| Compound | Case | Functional | Remark | Result |
|---|---|---|---|---|
| hydroxylated monoclinic HfO2(-111), with 2.3 terminal OH and 2.3 bridging OH per nm² | reaction O-SiH2(NHtBu)* + H2O → O-SiH2(OH)* + tBuNH2 (co-reactant's ligand exchange; following O-H* + SiH2(NHtBu)2 → O-SiH2(NHtBu)* + tBuNH2; the grafted Si is bonded to two O of the surface), 1.31 nm² cell | rev-vdW-DF2//r²SCAN+rVV10 | not checked against measurements | binding energy before reaction (negative if bound) -1.22 eV; E(separated products, best site found) − E(separated reactants) -0.51 eV |
| unmodified α-MoO$_3$(010) surface | ligand transfer O* + PF5 → O-PF4* + F*, which hands F to a top Mo atom (originally bonded to 6 O), 1.29 nm² cell | HSE06-D3(BJ)//r²SCAN+rVV10 | not checked against measurements; the slab may be too thin | initial-state adsorption energy E$_{ads}$ (negative values indicate binding) -0.25 eV |
| α-cristobalite SiO$_2$(101) with 4.9 single Si-OH groups per nm² | reaction O-H* + Ni(EtCp)2 → O-Ni(EtCp)* + EtCpH (first ligand exchange), 1.63 nm² cell | RPBE//r²SCAN+rVV10 | not checked against measurements | binding energy before reaction (negative if bound) 0.35 eV; reaction energy ΔE, separated reactants → separated products 0.36 eV; E(separated products, best site found) − E(separated reactants) 0.70 eV; energy of the adsorbed products relative to the separated reactants, before desorption 1.26 eV; desorption energy of the gas-phase product -0.90 eV |
| (01$\bar{1}$2) GaF$_3$ with one additional GaF$_3$ unit | ligand transfer F* + Hhfac → hfac* + HF, which hands hfac to the added Ga atom (originally bonded to 6 F), 2.01 nm² cell | r²SCAN+rVV10 | not checked against measurements | initial-state adsorption energy E$_{ads}$ (negative values indicate binding) -1.19 eV; energy of reaction from isolated reactants to desorbed products, with the surface in its most stable structure found -0.55 eV |
| H-passivated Ge(001)-(2×1) | reaction GeH2(g) + H* → GeH3* (insertion in a surface bond) at a surface Sn atom next to Ge, 2.56 nm² cell | rev-vdW-DF2//r²SCAN+rVV10 | not checked against measurements | binding energy before reaction (negative if bound) -0.99 eV; energy change on going from the separated reactants to the product -2.23 eV |
| hydrogen-passivated (2×1) reconstruction of the germanium (001) surface, outside the reaction site | reaction In(CH3)3(g) → In(CH3)2* + CH3* (dissociative adsorption) at the two atoms of one dimer (bare Ge and bare Ge), 2.56 nm² cell | HSE06-D3(BJ)//r²SCAN+rVV10 with a ωB97M-V cluster correction | not checked against measurements | binding energy before reaction (negative if bound) -0.85 eV; energy change on going from the separated reactants to the product -2.63 eV |
| HfF$_4$(100) | ligand transfer F* + Zn(CH3)2 → CH3* + ZnF(CH3), which hands CH3 to a top Hf atom (originally bonded to 6 F), 1.52 nm² cell | rev-vdW-DF2//r²SCAN+rVV10 | not checked against measurements | initial-state adsorption energy E$_{ads}$ (negative values indicate binding) -0.58 eV; overall reaction energy, separated reactants to separated products 1.17 eV; ΔE from separated reactants to adsorbed products, prior to desorption -0.41 eV; desorption energy of the volatile product 1.57 eV |
| hydroxylated (0001) surface of hexagonal La$_2$O$_3$ with 10.0 OH groups per nm² | reaction O-ZrCl3* + H2O → O-ZrCl2(OH)* + HCl (co-reactant's ligand exchange; following O-H* + ZrCl4 → O-ZrCl3* + HCl; the grafted Zr is bonded to one O and two OH of the surface), 1.20 nm² cell | RPBE//r²SCAN+rVV10 | not checked against measurements | binding energy before reaction (negative if bound) -0.40 eV; reaction energy ΔE, separated reactants → separated products 0.55 eV; energy of the adsorbed products relative to the separated reactants, before desorption 0.47 eV; desorption energy of the gas-phase product 0.08 eV |
| fivefold site on the (100) surface of ScF$_3$ | ligand transfer F* + Ga(CH3)3 → CH3* + GaF(CH3)2, which hands CH3 to a top Sc atom (originally bonded to 5 F), 1.62 nm² cell | ωB97M-V//r²SCAN+rVV10 | not checked against measurements | initial-state adsorption energy E$_{ads}$ (negative values indicate binding) -1.37 eV; overall reaction energy, separated reactants to separated products 1.41 eV; ΔE from separated reactants to adsorbed products, prior to desorption -0.45 eV; desorption energy of the volatile product 1.87 eV |
| clean anatase TiO$_2$(101) | ligand transfer O* + CF4 → O-CF3* + F*, which hands F to a top Ti atom (originally bonded to 5 O), 1.55 nm² cell | r²SCAN+rVV10 | not checked against measurements | initial-state adsorption energy E$_{ads}$ (negative values indicate binding) -0.32 eV; energy change from the separated reactants to the product -1.36 eV |
| bare Cu(111) surface | reaction Pt(MeCp)Me3 → Pt(MeCp)Me2* + Me* (dissociative adsorption), 0.88 nm² cell | RPBE//r²SCAN+rVV10 | not checked against measurements | binding energy before reaction (negative if bound) 2.06 eV; E(product, best site found) − E(separated reactants) 1.19 eV |
| Si0.5Ge0.5(100)-(2×1), with one H on each dimer atom | etch step (*Ge)2(*GeH)SiH + HCl(g) → (*Ge)(*GeH)SiHCl + *GeH (HCl breaking the Si-Ge back bond), at the Si that starts bonded to H at 1.49, Ge at 2.38, Ge at 2.39 and Ge at 2.45 Å, whose 2.38 Å bond breaks, 1.22 nm² cell | r²SCAN+rVV10 | not checked against measurements; one random arrangement of the alloy | binding energy of the reactant to the surface (negative if bound) -0.20 eV; E$_{rxn}$ (product minus isolated reactants) -0.04 eV; E(product) − E(separated reactants) at the best site found -0.20 eV |